Computed values

Compound & Space group & Method & Result \\
\hline
CaMg3Pd & Pnma & DFT-r2SCAN & Bader volume averaged over Ca sites 17.5 Å³; Bader volume averaged over Mg sites 15.9 Å³; Bader volume averaged over Pd sites 53.2 Å³ \\
Cr1 O4 Pd1 & I4_1md & DFT-r2SCAN & Bader volume averaged over Pd sites 10.6 Å³; Bader volume averaged over Cr sites 6.8 Å³; Bader volume averaged over O sites 10.6 Å³ \\
Nd4 O7 S3 Si2 & I4_1/amd & DFT-r2SCAN & Bader volume averaged over Nd sites 17.0 Å³; Bader volume averaged over Si sites 2.8 Å³; Bader volume averaged over O sites 13.8 Å³; Bader volume averaged over S sites 27.9 Å³ \\
As4 Ca1 Sr2 U1 & P2/m & r²SCAN+rVV10 & Bader volume averaged over Sr sites 19.9 Å³; Bader volume averaged over Ca sites 14.1 Å³; Bader volume averaged over U sites 20.9 Å³; Bader volume averaged over As sites 36.4 Å³ \\
Pd6PtAg2 & C2/m & DFT-r2SCAN & Bader volume averaged over Pd sites 15.2 Å³; Bader volume averaged over Pt sites 17.0 Å³; Bader volume averaged over Ag sites 15.3 Å³ \\
SrLaPd2In4 & Amm2 & DFT-r2SCAN & Bader volume averaged over Sr sites 19.3 Å³; Bader volume averaged over La sites 24.1 Å³; Bader volume averaged over Pd sites 24.0 Å³; Bader volume averaged over In sites 25.6 Å³ \\
Am5 O12 Ru2 & C2/m & DFT-r2SCAN & Bader volume averaged over Am sites 17.2 Å³; Bader volume averaged over Ru sites 10.6 Å³; Bader volume averaged over O sites 13.0 Å³ \\
M-type HoTaO4 & - & DFT-r2SCAN & Bader volume averaged over Ho sites 12.3 Å³; Bader volume averaged over Ta sites 9.5 Å³; Bader volume averaged over O sites 12.7 Å³ \\
Y2MgAu3 & P-3m1 & DFT-r2SCAN & Bader volume averaged over Y sites 14.9 Å³; Bader volume averaged over Mg sites 6.9 Å³; Bader volume averaged over Au sites 30.7 Å³ \\
ScZrPd2Sn2 & R3m & DFT-r2SCAN & Bader volume averaged over Sc sites 11.9 Å³; Bader volume averaged over Zr sites 15.5 Å³; Bader volume averaged over Pd sites 24.1 Å³; Bader volume averaged over Sn sites 26.7 Å³ \\
Al1 Ga3 Sc4 & Pmm2 & DFT-r2SCAN & Bader volume averaged over Sc sites 12.9 Å³; Bader volume averaged over Ga sites 28.5 Å³; Bader volume averaged over Al sites 24.6 Å³ \\
Cl4 Eu1 Fr2 & I4/mmm & r²SCAN+rVV10 & Bader volume averaged over Fr sites 45.3 Å³; Bader volume averaged over Eu sites 19.3 Å³; Bader volume averaged over Cl sites 36.5 Å³ \\
C13H13NO2 & P-1 & r²SCAN+rVV10 & Bader volume averaged over C sites 8.8 Å³; Bader volume averaged over H sites 6.4 Å³; Bader volume averaged over O sites 15.8 Å³; Bader volume averaged over N sites 17.8 Å³ \\
Co1 La4 Zn2 & P2_1/m & DFT-r2SCAN & Bader volume averaged over La sites 27.8 Å³; Bader volume averaged over Co sites 22.0 Å³; Bader volume averaged over Zn sites 29.4 Å³ \\
CaFe3Al9 & C2/m & DFT-r2SCAN & Bader volume averaged over Ca sites 12.9 Å³; Bader volume averaged over Fe sites 21.4 Å³; Bader volume averaged over Al sites 13.5 Å³ \\
La2Ir2Sn & C2/c & DFT-r2SCAN & Bader volume averaged over La sites 21.8 Å³; Bader volume averaged over Ir sites 25.3 Å³; Bader volume averaged over Sn sites 24.5 Å³ \\